Calculated properties

At the DFT-r2SCAN level, a hafnium vacancy in m-hafnium(IV) oxide (net spin 1 μB at charge -3 and 0 μB at charge -4) (remark: one charge is never the lowest (negative U); the host also self-traps holes; such energies were too low in their lab check) shows a vertical photoionization energy (hole release from charge -3) of 2.63 eV.